gaseous BrCN, name: cyanogen bromide by binary-encounter-Bethe (BEB) theory on G0W0 levels//ωB97X-D3(BJ) (remark: this method missed its lab check) -> peak total electron-impact ionization cross section 6.84 Å²
single In adatom at a close-packed step on the Au(100) surface by transition-state theory on r2SCAN+rVV10 (remark: this method missed its lab check on barriers; the prefactor is assumed, and may be tenfold off) -> rate per path of descending the step by exchange (25 °C) 67000 s⁻¹, rate per path of descending the step by exchange (100 °C) 2.3e+06 s⁻¹, rate per path of descending the step by exchange (250 °C) 1.3e+08 s⁻¹, rate per path of descending the step by exchange (400 °C) 1.2e+09 s⁻¹
H at an interstitial site in amorphous In-Ga-Zn oxide (In:Ga:Zn = 2:2:1 at. ratio), 168-atom supercell, sample 3 by HISS + transition-state theory with r2SCAN prefactors (remark: a learned potential made the glass; the activation energy is too high, to judge by measurements) -> log10 of the defect's diffusivity in cm²/s (at 100 °C, Fermi level at the conduction band minimum, with trapping at charge -1) -18.9, log10 of the defect's diffusivity in cm²/s (at 200 °C, Fermi level at the conduction band minimum, with trapping at charge -1) -15.3
the transition state of the gas-phase ligand exchange TiCpCl3 + AlCl3 → TiCl4 + AlCpCl2, singlet path by ωB97X-D3(BJ) -> magnitude of the imaginary frequency 74 cm-1, H-Al distance (additional bond between the two reactants) 2.18 Å, H-Al Mayer bond order (additional bond between the two reactants) 0.13, total Hirshfeld charge on the first reactant's atoms 0.17 e
In-Zn-O in the amorphous phase (In:Zn at. ratio 5:1), Zn atom (bonded to 4 O; 2.72 Å from the defect) at interstitial H (charge -1; as a hydroxyl; nearest metals Zn at 2.5 Å, Zn at 2.7 Å, In at 2.8 Å, In at 2.8 Å and In at 2.9 Å) by r²SCAN (remark: such values missed their lab check; a learned potential made the glass; it may ionize in a larger cell; metals trap two of the electrons, and in HSE06 such forms are almost never as stable as charge +1) -> quadrupole coupling C_Q of ⁶⁷Zn 25.1 MHz, field-gradient asymmetry η 0.39
unsupported 12-cation-layer ZrO2 (201) slab cleaved from the antipolar Pbca phase, indices in the a, b, c = 10.1, 5.3, 5.1 Å setting, adsorbate-free by r2SCAN+rVV10 (remark: not checked against measurements) -> mean bond length in cation layer 1 (counted from the surface, mean of both faces) 2.062 Å, mean bond length in cation layer 2 (counted from the surface, mean of both faces) 2.150 Å, mean bond length in cation layer 3 (counted from the surface, mean of both faces) 2.167 Å, mean bond length in cation layer 4 (counted from the surface, mean of both faces) 2.151 Å, mean bond length in cation layer 5 (counted from the surface, mean of both faces) 2.150 Å, mean bond length in cation layer 6 (counted from the surface, mean of both faces) 2.151 Å
the aqueous reaction H2O + TiF3(OSi(OH)3) → Si(OH)4 + TiF3(OH), undissociated molecules at 1 mol/L in pure water, no explicit solvent by PBE0-D3(BJ)/SMD//B3LYP-D4 (remark: checked against only a few measurements) -> Gibbs energy of reaction at 25 °C 1.4 kJ/mol
gallium(III) arsenide, Cr at the Ga position, charge state -1, 4 unpaired electrons by r2SCAN + T-matrix (remark: not checked against measurements; the defect's scattering is probably a little low; a charged defect's resonance can depend on the cell's size; leaves out scattering by the defect's spin or reorientation; rough, as its electronic state depends on the k-points; sensitive to a small gap between the defect's levels) -> lowest resonant phonon-scattering frequency (sharp or broad, from the scattering phase shifts) 0.99 THz
a-In–Ga–Zn–O with cation ratio In:Ga:Zn = 2:3:1, Ga atom (bonded to 5 O; 3.98 Å from the defect) at interstitial H (charge -1; as H on metal; nearest metals Ga at 1.7 Å, Zn at 1.8 Å, Ga at 2.7 Å, Ga at 3.1 Å and In at 3.2 Å) by LAK on r2SCAN geometries (remark: such values missed their lab check; a learned potential made the glass; usually not the lowest form at this charge; the sign means little, as η is near 1) -> quadrupole coupling C_Q of ⁷¹Ga 7.0 MHz
bare Ir(111), C atom (bonded to 3 H and C) of intact adsorbed HNEtMe, coverage 0.98 per nm² by RPBE ΔSCF on r2SCAN+rVV10 geometries (remark: its lab check passed, but had no case like this) -> core-level C 1s binding energy (from the Fermi level, calibrated to one measured line) 284.49 eV
β-Si3N4(0001) with 6.0 NH2 and 6.0 NH per nm², band of the rock of NH2 bonded to Si (3 modes per cell) at the reacting site before the step N-H* + Si(nPr)(OMe)3 → N-Si(nPr)(OMe)2* + MeOH, 1.5 nm² cell by rev-vdW-DF2 (remark: such values missed their lab check in r2SCAN+rVV10) -> harmonic wavenumber (intensity-weighted mean) 862 cm-1
corundum (aluminium oxide), Sc at the Al position, q = -1, spin S = 1/2 by r²SCAN -> on-site force constant of Sc (softest direction) 13.6 eV/Å², on-site force constant of Sc (intermediate direction) 24.0 eV/Å², on-site force constant of Sc (stiffest direction) 24.0 eV/Å²
the reaction H2O2* → OOH* + H* on Rh(111) precovered with 1.9 (Cp) per nm², 1.57 nm² cell by harmonic transition-state theory on rev-vdW-DF2 (remark: this method missed its lab check on clean surfaces' barriers; may be too fast, as any rise to the separated fragments isn't counted; a reactant or product has no intact minimum; further bonds break past the saddle) -> log10 of the forward rate constant in s⁻¹ (200 °C) 8.9, log10 of the forward rate constant in s⁻¹ (300 °C) 9.6, log10 of the forward rate constant in s⁻¹ (400 °C) 10.1
Ruddlesden-Popper Ca5Sn4O13, stress-free, space group Cmc21, the ideal Ruddlesden-Popper cell's axes a ≤ b by PBEsol (remark: not checked against measurements) -> mean bond angle at the anions that join octahedra 145.4 degrees, largest deviation of a cell angle from 90° 1.8 degrees
a-In–Ga–Zn–O with cation ratio In:Ga:Zn = 1:4:1, O atom (bonded to 2 In and 1 Ga; 2.69 Å from the defect) at an O vacancy holding one H (charge -1; as H on metal; the missing O was bonded to 1 In and 2 Ga; nearest metals In at 1.7 Å, Ga at 1.9 Å, Ga at 1.9 Å, Ga at 3.2 Å and Ga at 3.6 Å) by LAK on r2SCAN geometries (remark: such values missed their lab check; a learned potential made the glass; metals trap two of the electrons, and in HSE06 such forms are almost never as stable as charge +1) -> quadrupole coupling C_Q of ¹⁷O 5.16 MHz
Ga-Zn-O in the amorphous phase (Ga:Zn at. ratio 1:1), Ga atom (bonded to 4 O; 3.84 Å from the defect) at interstitial H (charge -1; as H on metal; nearest metals Zn at 1.6 Å, Zn at 2.2 Å, Zn at 2.4 Å, Zn at 2.8 Å and Ga at 2.8 Å) by r²SCAN (remark: not checked against measurements; a learned potential made the glass; usually not the lowest form at this charge; includes a lasting rearrangement of the glass; without the cell's charged background, about 0.2 eV higher per unit of positive charge; with the core hole its sign may differ) -> initial-state Ga 1s binding-energy shift (relative to its element's mean in the defect-free film) 0.17 eV, initial-state Ga 1s binding-energy shift (relative to the same atom without the defect) -0.27 eV
the reaction Hf(NH2)F4* + H* → Hf(NH2)F3* + HF* on Hf/N-terminated HfN(100) by RPBE//rev-vdW-DF2 (remark: a much lower path may exist; the path's real top is probably higher; probably too high; only an estimate, as no saddle converged; a reactant or product has no intact minimum) -> activation barrier from the separately adsorbed reactants 4.25 eV
O3 adsorbed on a free monolayer of MoSe2, coverage 0.66 per nm², intact by RPBE-D3//r2SCAN+rVV10 (remark: not checked against measurements; the gap nearly closes, so it's sensitive to the cell and method) -> adsorption energy (negative if bound) -0.26 eV
HfF4(100) with one added HfF4 unit, reaction Hf* + 4 F* + 2 H2(g) → HfH2F2(g) + 2 HF(g) at the added Hf atom (originally bonded to 6 F), 1.52 nm² cell by r2SCAN+rVV10 (remark: this method missed its lab check on which materials etch) -> overall reaction energy per atom removed 6.62 eV
aluminum nitride, Li–S defect pair (Li_Al–S_N), charge -1, atom: Li with 3 N at 1.96 to 1.98 Å and 1 S at 2.18 Å, part of the defect by PBEsol ΔSCF on r2SCAN geometries (remark: such values missed their lab check, which had only other elements) -> core-level Li 1s binding-energy shift (relative to Li on Al's site at charge -2) 0.48 eV
gaseous AlClI, name: chloroiodoaluminium by binary-encounter-Bethe (BEB) theory on G0W0 levels//ωB97X-D3(BJ) (remark: not checked against measurements) -> total electron-impact ionization cross section at 10 eV 0.206 Å², total electron-impact ionization cross section at 12 eV 1.14 Å², total electron-impact ionization cross section at 15 eV 3.38 Å², total electron-impact ionization cross section at 20 eV 6.60 Å², total electron-impact ionization cross section at 30 eV 10.2 Å², total electron-impact ionization cross section at 50 eV 12.2 Å²
Ru(0001) (clean surface), Co atom (bonded to 10 C) of intact adsorbed CoCp2, adsorbed at a surface density of 0.99 × 10¹⁴ per cm² by r2SCAN on r2SCAN+rVV10 geometries (remark: may be in another magnetic state) -> Bader charge of Co (ground state) 0.71 e, Bader charge of Co (with the core hole, counting its charge) 0.55 e, adsorbate's gain of Bader electrons with the core hole (which overstates the charge transfer) 1.10
near-interface V_O–F defect in the o-Hf0.5Zr0.5O2(100)/a-SiO2 stack, 3.0 Å deep in the o-phase Hf0.5Zr0.5O2, relative to interface 1 by r²SCAN (remark: one site in one model; a nearby site is lower; a lower state of another sort isn't counted; not checked against measurements) -> binding energy (positive if bound) relative to a free F atom (Fermi level at the VBM of orthorhombic Hf0.5Zr0.5O2) 3.82 eV, binding energy (positive if bound) relative to a free F atom (Fermi level at mid-gap of orthorhombic Hf0.5Zr0.5O2) 6.05 eV
the gas-phase dissociative ionization e⁻ + La(SiMe3)Cl2 → La(SiMe3)Cl + Cl⁺ + 2 e⁻ by ωB97M-V//ωB97X-D3(BJ) (remark: not checked against measurements) -> thermochemical threshold energy at 0 K 18.63 eV
cubic ruthenium aluminide in Pm-3m, I bound to the Al vacancy, 8 Ru and 6 Al around I, counting Al vacancy formation relative to pure Al, I supplied by HI with loss of H2 by r²SCAN (remark: not checked against measurements) -> solution energy (without zero-point energy) 3.54 eV, solution energy (with zero-point energy) 3.57 eV
monoclinic hafnium dioxide in P2_1/c, W in an interstitial position, overall spin moment 0 μB when the defect charge is +4, 1 μB when it is +3 by r²SCAN (remark: the spin is unsure; a lower electronic state was found; such barriers missed their lab check, and real ones can be far lower) -> Marcus capture barrier (electron capture at charge +4) 1.10 eV
Ge_i in amorphous Ti42Si8N50, starting positions at the largest voids, after relaxation, mean over sites by r²SCAN (remark: a learned potential made the glass) -> Bader charge of Ge (at rest) -0.47 e, Bader volume of Ge (at rest) 21.3 Å³, magnetic moment of Ge (at rest) 0 μB, distance from Ge to its nearest atom (at rest) 2.23 Å
Si–Si bond scission by OH⁻ in water for the silicon model cluster SiF3–SiH2F, microsolvated by 3 extra waters, 1 mol/L etchant, associative route by LC-ωPBE-D3(BJ)/SMD//B3LYP-D4 (remark: this method missed its lab check; the change with temperature is unreliable) -> log10 of the Eyring rate per bond in s⁻¹ (80 °C, 1 mol/L of etchant) -1.4
aqueous [Cu(C3H4N2)2(OH)(H2O)2]⁺, square pyramidal, doublet, ligand bound by 2 ring N, protonated at ring N ×2; ligand, in any protonation state: imidazole by B3LYP-D4/C-PCM with no outer waters -> shortest bond length from Cu to the ligand's ring N 1.999 Å, longest bond length from Cu to the ligand's ring N 2.012 Å, bond length from Cu to hydroxide 1.909 Å, shortest bond length from Cu to water 2.116 Å, longest bond length from Cu to water 2.411 Å
cubic silicon carbide in F-43m, relaxed [100] tensile loading at a fixed hydrostatic pressure of −2 GPa, stress and strain measured from equilibrium at that pressure by r²SCAN -> transverse strain (along [010], at 15% tensile strain) -2.0 %, transverse strain (along [010], at 17.5% tensile strain) -2.1 %, transverse strain (along [010], at 20% tensile strain) -2.1 %, transverse strain (along [010], at 22.5% tensile strain) -2.0 %, transverse strain (along [010], at 25% tensile strain) -1.8 %, transverse strain (along [010], at 27.5% tensile strain) -1.5 %
In-Ga-O in the amorphous phase (In:Ga at. ratio 1:5), In atom (with a share of the trapped electrons; neighbours O at 2.10, 2.12, 2.15 and 2.24 Å; nearest metal Ga at 2.62 Å; 5.06 Å from the defect) at interstitial H (charge -1; as a hydroxyl; nearest metals In at 2.5 Å, Ga at 2.6 Å, Ga at 2.6 Å, In at 3.0 Å and Ga at 3.2 Å) by HSE06 on r2SCAN geometries (remark: such values missed their lab check, which had only other elements; a learned potential made the glass; metals trap two of the electrons, and in HSE06 such forms are almost never as stable as charge +1) -> quadrupole coupling C_Q of ¹¹⁵In -303 MHz, field-gradient asymmetry η 0.82
surface step SiH4* + Cl* → SiH3* + HCl* on the Ni/Si-terminated NiSi(111) surface at a preadsorbed Cl coverage of 6.9 nm⁻², slab area 1.16 × 10⁻¹⁴ cm² per cell by harmonic transition-state theory on optB88-vdW//rev-vdW-DF2 (remark: the same calculation in rev-vdW-DF2 missed its lab check on clean surfaces' barriers; the layer rearranges into a higher form than its reference, and a lower one may exist; the surface itself rearranges; DFT didn't follow the whole path) -> log10 of the forward rate constant in s⁻¹ (200 °C, per site at unit coverages) -5.0, log10 of the forward rate constant in s⁻¹ (300 °C, per site at unit coverages) -2.1, log10 of the forward rate constant in s⁻¹ (400 °C, per site at unit coverages) 0.1